{"formula": "NiAs-type CrSe", "xc": "r²SCAN+rVV10", "magnetic energy difference ΔE = E_other − EFM (lowest-energy other order) [meV per magnetic atom]": 18.5}